Relaxed structures from a DFT study of Ga on As's site near the interface of Al2O3 on cation-terminated In0.5Ga0.5As(001)

They can include metastable forms and reference structures, such as a clean host or a free molecule. Learned potentials proposed many of the starting structures, and made any amorphous part.

A periodic cell (Al116As95Ga57H4In56O196, charge -2), relaxed in HSE06:
524
Lattice="11.849 11.7451 0 -11.849 11.7451 0 0.4268 0.5867 31.418" pbc="T T T"
In -5.333 5.641 0.028
In -5.337 17.386 0.03
Ga -2.764 3.13 0.078
O -3.984 10.577 0.126
O 7.862 10.575 0.127
In -11.346 11.847 0.085
In 0.506 11.842 0.091
Ga -2.767 14.873 0.074
Ga 2.678 3.312 0.243
Ga 2.679 15.053 0.24
In -0.43 6.611 0.275
In -0.433 18.354 0.27
In -5.708 11.796 0.461
In 6.139 11.794 0.463
Ga -8.917 9.164 0.844
Ga -2.883 9.264 0.841
Ga 8.964 9.263 0.841
Ga 2.931 9.161 0.852
As 4.4 4.744 1.523
As 4.403 16.485 1.515
As -1.586 16.449 1.646
As -1.585 4.707 1.652
As -4.194 13.545 1.652
As 7.656 13.543 1.652
As -4.307 7.453 1.759
As 1.556 7.463 1.823
As -10.148 13.413 1.832
As 1.705 13.411 1.833
As -4.31 19.198 1.76
As 1.556 19.208 1.805
As -1.293 10.763 1.876
As 10.555 10.763 1.87
As -7.408 10.622 2.012
As 4.44 10.621 2.019
In 0.059 3.219 3.12
In -5.907 15.008 3.077
In 0.057 14.96 3.112
In 5.943 15.008 3.074
Ga 3.114 6.081 3.204
Ga -2.815 12.103 3.225
Ga 9.035 12.101 3.225
Ga 3.112 17.828 3.183
Ga -2.941 6.068 3.259
In -5.832 8.959 3.287
In 6.015 8.957 3.295
In 0.096 9.109 3.316
Ga -2.942 17.809 3.253
In 0.1 20.85 3.298
Ga -8.825 12.087 3.405
Ga 3.023 12.087 3.413
As 1.698 4.626 4.635
As -4.198 10.532 4.623
As 7.654 10.531 4.625
As 1.699 16.377 4.617
As -1.523 1.835 4.706
As -4.312 4.616 4.69
As -7.502 7.59 4.719
As -1.528 7.57 4.681
As 4.353 7.591 4.738
As -7.365 13.543 4.715
As 4.485 13.548 4.716
As -1.52 13.579 4.706
As -4.311 16.362 4.69
As -1.522 19.315 4.666
As -10.153 10.53 4.782
As 1.698 10.534 4.796
In 0.057 0.3 6.149
In 0.118 6.124 6.133
Ga -2.873 9.074 6.146
Ga 8.987 9.067 6.135
In -5.794 11.987 6.132
In 6.054 11.986 6.133
In 0.115 17.863 6.115
Ga -2.905 3.221 6.199
Ga 3.058 3.212 6.17
In -5.863 6.13 6.155
In 5.995 6.126 6.171
Ga -8.806 9.072 6.234
In 0.052 12.048 6.163
Ga -2.908 14.963 6.193
Ga 3.052 14.972 6.156
Ga 3.041 9.072 6.255
As 1.681 1.734 7.612
As -1.505 4.683 7.619
As 4.405 4.672 7.64
As -4.267 7.616 7.596
As 7.612 7.616 7.598
As -1.516 10.54 7.616
As 10.331 10.547 7.608
As -7.407 10.551 7.63
As 4.447 10.561 7.636
As -4.241 13.46 7.644
As 1.682 13.508 7.604
As 7.606 13.46 7.646
As -1.499 16.427 7.614
As 4.406 16.42 7.638
As 1.664 19.331 7.645
As 1.666 7.586 7.662
In 0.094 3.206 9.099
Ga 3.051 6.122 9.132
Ga -2.874 6.17 9.074
In -5.836 9.073 9.11
In 0.057 9.069 9.124
In 6.019 9.06 9.101
Ga -8.796 12.018 9.086
Ga -2.868 11.995 9.112
Ga 3.037 12.034 9.078
Ga 8.981 11.997 9.118
In -5.841 14.947 9.1
In 0.075 14.939 9.102
In 6.007 14.948 9.107
Ga -2.87 17.894 9.077
Ga 3.046 17.875 9.109
In 0.058 20.819 9.092
As -4.228 4.687 10.543
As 4.434 7.601 10.549
As -10.191 10.549 10.539
As 1.682 10.569 10.513
As -4.235 16.438 10.548
As 1.636 4.694 10.564
As -1.517 7.562 10.571
As -4.237 10.525 10.574
As 7.609 10.53 10.571
As -7.442 13.483 10.558
As -1.491 13.454 10.582
As 4.414 13.484 10.561
As 10.35 13.472 10.57
As 1.66 16.432 10.565
As -1.511 19.337 10.575
As 4.428 19.32 10.571
Ga -2.854 3.233 12.03
Ga 3.034 3.246 11.989
Ga -2.862 9.04 12.033
Ga 2.947 9.013 11.996
Ga 8.945 9.033 12.043
In -5.801 12.049 12.012
In 6.049 12.046 12.04
Ga -2.863 14.967 12.004
Ga 3.028 14.954 12.007
Ga 3.011 20.791 11.972
In -5.789 6.141 12.071
In 6.011 6.138 12.06
In 0.09 11.953 12.074
In 11.938 12.008 12.067
In 0.085 17.885 12.078
In 0.153 6.234 12.161
As 4.404 10.52 13.328
As -7.447 10.513 13.36
As 1.657 1.817 13.479
As 4.428 4.633 13.496
As -1.489 4.653 13.514
As -1.534 10.478 13.529
As 10.314 10.493 13.491
As -4.222 13.545 13.481
As 1.656 13.533 13.486
As 7.63 13.548 13.485
As -1.489 16.385 13.54
As 4.42 16.398 13.479
As 1.666 19.384 13.541
As -4.188 7.576 13.579
Ga 1.719 7.673 13.564
As -4.219 19.319 13.576
Ga -8.773 12.022 14.761
Ga 3.071 11.972 14.775
Ga 3.007 6.146 14.886
In -5.851 9.136 14.881
In 5.937 9.121 14.885
Ga -2.857 12.034 14.88
Ga 8.98 12.032 14.902
Ga 3.059 17.861 14.933
In -0.008 8.885 14.992
In -5.864 14.94 14.981
In 5.971 14.928 14.993
In -0.037 20.749 15.043
In 0.086 3.251 15.076
Ga -2.813 6.045 15.077
In 0.079 14.94 15.08
Ga -2.843 17.803 15.063
As -10.255 10.706 16.219
As 1.549 10.692 16.21
As 7.438 10.742 16.298
As -4.393 10.758 16.312
As -7.327 13.226 16.334
As 4.511 13.218 16.332
As 4.502 7.536 16.399
As 4.502 19.315 16.373
As 1.801 4.67 16.486
As -1.472 13.325 16.493
As 10.371 13.355 16.476
As -4.212 16.287 16.535
As 7.627 16.274 16.525
As 1.763 16.437 16.474
As -1.487 7.439 16.698
As -1.454 19.191 16.662
Ga 2.88 9.046 17.384
Ga 2.895 20.798 17.408
Ga -3.102 9.092 17.506
Ga 8.764 9.113 17.496
Ga -8.774 14.647 17.644
Ga 3.086 14.656 17.633
In -5.432 6.442 17.789
In 6.416 6.466 17.798
In 0.407 0.517 18.001
In 0.464 12.243 18.012
Ga -2.969 14.567 17.99
Ga 8.864 14.567 17.996
In 0.486 6.168 18.239
O 1.539 7.973 18.168
O 1.539 19.736 18.168
In -5.753 12.142 18.266
In 6.096 12.135 18.263
In 0.489 17.931 18.269
O 7.429 8.146 18.422
O -4.502 8.166 18.401
O 1.639 2.101 18.617
O 1.638 13.893 18.599
O -3.996 13.243 18.93
O 7.849 13.239 18.932
H -2.217 3.7 19.027
O -7.497 15.07 18.961
O 4.35 15.08 18.958
H -2.208 15.445 19.029
O -9.015 10.012 19.094
O 2.831 10.005 19.091
O -3.087 10.147 19.134
O 8.772 10.171 19.122
O 3.411 6.015 19.525
O 3.401 17.767 19.525
Al 1.378 8.96 19.59
O -7.485 12.448 19.607
O 4.366 12.444 19.608
Al 1.377 20.721 19.596
O -6.108 10.254 19.693
O 5.753 10.25 19.677
O 0.743 4.634 19.759
Al 4.615 4.834 19.792
Al -4.622 9.3 19.761
Al 7.247 9.301 19.76
O 0.74 16.389 19.761
Al 4.605 16.584 19.797
O -5.744 17.568 19.798
O 6.092 17.577 19.792
O -0.309 9.354 19.857
O -0.185 11.781 19.932
O 11.661 11.776 19.93
O -0.312 21.098 19.856
Al 1.181 2.971 20.076
Al -1.631 10.639 20.119
Al 10.214 10.643 20.122
Al -7.788 10.792 20.142
Al 4.061 10.781 20.13
Al 1.181 14.726 20.075
O -0.023 6.982 20.485
O -0.032 18.723 20.477
Al -7.443 13.996 20.575
Al 4.404 13.995 20.574
Al -3.802 13.229 20.744
Al 8.043 13.228 20.746
O -0.347 2.506 20.834
O -0.342 14.257 20.838
O -5.541 13.956 20.909
O 6.306 13.959 20.909
Al 3.134 6.813 20.996
O 2.308 8.322 20.958
Al 3.131 18.562 21.001
O 2.301 20.07 20.958
O 2.63 2.94 21.099
O -2.242 12.245 21.114
O 9.604 12.243 21.117
O 2.629 14.692 21.096
Al 0.492 5.53 21.233
O -4.621 8.214 21.202
O 7.224 8.216 21.204
Al 0.488 17.276 21.241
Al -0.801 8.353 21.344
Al -0.809 20.097 21.342
Al -5.617 6.716 21.353
Al 6.234 6.713 21.354
O -2.218 9.553 21.422
O -7.058 15.772 21.385
O 4.789 15.776 21.385
O -2.228 21.29 21.411
O -3.245 14.848 21.503
O 8.603 14.848 21.502
Al -0.386 12.583 21.6
Al 11.459 12.583 21.604
O -8.634 10.635 21.801
O 3.224 10.634 21.799
Al -1.517 3.29 21.945
O -4.461 11.941 21.927
O 7.383 11.944 21.93
Al -1.518 15.035 21.948
Al -5.104 15.44 21.908
Al 6.745 15.441 21.908
O 2.156 5.667 21.995
O 4.588 6.933 21.988
O 2.152 17.415 21.996
O 4.587 18.68 21.988
O -0.852 4.917 22.227
O -7.505 12.952 22.177
O 4.34 12.959 22.178
O -0.857 16.664 22.23
Al 3.105 4.092 22.433
O -10.573 12.678 22.386
O 1.279 12.68 22.386
Al 3.104 15.836 22.436
O -4.88 17.19 22.36
O 6.97 17.191 22.355
O -1.92 7.401 22.475
Al -3.318 8.56 22.492
O 0.38 9.053 22.534
Al 2.195 9.259 22.464
O -1.921 19.146 22.476
Al -3.323 20.303 22.492
O 0.373 20.798 22.53
Al 2.189 21.006 22.469
Al -5.823 12.849 22.601
Al 6.022 12.852 22.604
Al -2.822 11.495 22.793
Al 9.021 11.499 22.797
Al -8.944 12.128 22.81
Al 2.906 12.123 22.811
O -0.938 11.45 23.013
O 10.906 11.445 23.011
O -0.81 2.349 23.273
O -0.808 14.099 23.278
O -5.281 14.448 23.357
O 6.566 14.45 23.358
Al -1.527 6.034 23.48
Al -1.533 17.781 23.486
O 1.643 3.752 23.612
O 2.922 8.11 23.631
O 1.643 15.498 23.613
O 2.916 19.854 23.63
O 4.188 4.766 23.697
O -3.264 9.969 23.663
O 8.585 9.969 23.661
O 4.188 16.513 23.698
Al 1.057 2.072 23.781
Al 3.843 6.571 23.788
O -4.214 7.695 23.836
O 7.636 7.695 23.84
Al -0.003 10.233 23.809
Al 1.058 13.817 23.781
Al 3.839 18.316 23.794
Al -0.008 21.976 23.81
Al -4.52 5.991 24.035
O -2.958 12.9 23.955
O 8.887 12.903 23.957
Al -4.528 17.737 24.04
O 1.827 10.336 24.068
O 1.82 22.076 24.07
O -2.855 5.186 24.245
O -2.859 16.932 24.251
O -0.065 6.365 24.442
O -5.635 12.214 24.377
O 6.211 12.217 24.379
O -9.021 13.034 24.357
O 2.829 13.035 24.359
O -0.066 18.11 24.443
Al -4.464 13.519 24.582
Al 7.381 13.523 24.586
Al 1.217 5.114 24.721
O 5.302 6.819 24.74
Al 1.216 16.858 24.724
O 5.297 18.566 24.744
Al -1.507 13.443 24.915
Al 10.342 13.443 24.914
Al -3.642 8.951 25.09
Al 2.431 8.982 25.088
Al 8.208 8.951 25.09
Al 2.428 20.725 25.09
O 0.271 1.466 25.236
O 2.659 5.948 25.248
O -0.79 9.569 25.234
O 0.273 13.212 25.237
Al -6.784 16.43 25.242
Al 5.069 16.433 25.242
O -5.021 16.548 25.247
O 6.831 16.551 25.243
O -0.793 21.313 25.236
O 2.657 17.694 25.251
O -5.465 9.561 25.4
O 6.385 9.562 25.398
O -2.343 7.581 25.555
O -2.342 19.326 25.556
Al -3.285 4.154 25.721
Al -0.418 7.778 25.7
Al -3.287 15.898 25.723
Al -0.42 19.522 25.702
O -1.584 3.372 25.808
O -1.584 15.117 25.811
Al -6.425 8.173 25.893
Al 5.425 8.173 25.889
Al -5.729 11.246 25.86
Al 6.119 11.246 25.861
Al -8.123 13.23 25.876
Al 3.728 13.23 25.877
O -3.979 14.27 26.04
O 7.87 14.274 26.043
O -7.206 14.802 25.966
O 4.647 14.802 25.965
O 1.275 8.321 26.209
O 3.756 8.769 26.211
O 1.273 20.064 26.211
O 3.753 20.516 26.211
O 1.06 4.32 26.308
O -2.065 12.262 26.297
O 9.783 12.262 26.296
O 1.061 16.063 26.311
O -7.229 11.84 26.543
O 4.619 11.838 26.544
O -3.224 9.716 26.681
O 8.624 9.716 26.681
Al -1.53 10.519 26.688
Al 10.318 10.519 26.689
Al 0.775 1.06 26.835
Al 0.777 12.805 26.835
O 4.549 5.382 26.905
O 4.551 17.125 26.906
Al 2.642 5.121 27.009
Al 2.644 16.865 27.012
Al -0.394 3.674 27.099
O -0.685 6.58 27.054
Al -2.448 6.669 27.055
O -5.257 7.488 27.085
O 6.59 7.49 27.085
O 0.284 11.188 27.06
O -9.422 13.245 27.119
O 2.429 13.246 27.12
Al -0.393 15.416 27.1
O -0.687 18.321 27.053
Al -2.449 18.413 27.054
O 0.282 22.934 27.059
O -4.862 12.066 27.219
O 6.986 12.067 27.218
O -3.119 5.071 27.256
O -3.124 16.817 27.257
Al -3.36 13.059 27.382
Al 8.489 13.058 27.381
Al 2.632 8.105 27.588
Al 2.63 19.85 27.588
Al -6.982 15.434 27.731
Al 4.87 15.431 27.731
O -0.262 2.075 27.877
O -0.26 13.817 27.879
O 1.947 6.466 27.978
Al -4.19 8.86 28.022
Al 7.657 8.86 28.022
O 1.946 18.211 27.98
Al 5.611 6.356 28.128
Al 5.615 18.098 28.127
O 3.119 3.827 28.202
O -0.994 9.466 28.201
O 3.122 15.571 28.204
O -0.995 21.212 28.202
Al 0.288 6.217 28.446
O 4.189 7.579 28.406
O -5.758 9.717 28.441
O 6.089 9.72 28.443
Al -6.403 12.144 28.352
Al 5.445 12.14 28.353
Al 0.287 17.96 28.445
O 4.19 19.323 28.402
O -2.963 7.485 28.463
O -6.915 13.867 28.471
O 4.934 13.864 28.47
O -3.126 14.449 28.522
O 8.739 14.447 28.523
O -5.59 16.393 28.483
O 6.266 16.389 28.479
O -2.964 19.231 28.461
Al 0.407 10.409 28.602
Al 0.404 22.159 28.603
O -0.07 4.505 28.689
O 2.001 9.537 28.678
Al -3.854 16 28.723
Al 8.003 15.998 28.722
O -0.07 16.248 28.69
O 1.998 21.284 28.676
Al -8.744 13.717 28.753
Al 3.106 13.715 28.755
O -2.576 12.103 28.856
O 9.269 12.1 28.854
O -8.105 11.919 29.136
O 3.744 11.918 29.14
Al -1.187 13.106 29.25
Al 10.652 13.116 29.247
Al -1.833 8.492 29.448
Al -6.627 8.577 29.421
Al 5.221 8.578 29.424
Al -1.835 20.237 29.446
O -3.372 9.539 29.488
O 8.475 9.538 29.489
O -0.377 7.204 29.676
O -0.034 11.747 29.729
O -0.38 18.948 29.672
O -0.04 23.499 29.726
O -5.654 7.123 29.754
O 6.196 7.125 29.755
Al -8.789 10.49 29.75
Al 3.06 10.488 29.755
Al -3.757 11.186 29.78
Al 8.09 11.185 29.781
O -5.314 12.047 29.834
O 6.534 12.049 29.836
O 1.738 2.131 29.91
O 1.737 13.873 29.911
Al 0.658 3.536 30.022
Al 0.658 15.278 30.022
O -3.533 4.767 30.442
O -3.536 16.513 30.442
O -0.944 2.676 30.553
O -7.643 9.392 30.572
O 4.207 9.391 30.578
O -0.945 14.417 30.552
H -7.707 14.989 30.687
H 4.142 14.982 30.684
O 1.507 4.642 31.071
O 1.507 16.383 31.071
O -1.402 8.795 31.176
O -9.675 10.786 31.235
O 2.174 10.781 31.241
O -1.405 20.538 31.175
